Computed values

Compound	Symmetry	System	Functional	Mean electron mass [electron masses]
trigonal Mg₃SSeTe	P3m1	-	PBEsol	0.22
tetragonal SnTi₂Pb₃O₉	P4/mmm	pressurized to 6 GPa	r²SCAN	0.73
trigonal ordered In₀.₇₅Ga₀.₂₅Se	P3m1	-	PBE+D3(BJ)	0.07
rhombohedral Al₂CS	R3m	biaxially strained by -1.2% in the (0001) plane	PBE+D3	0.33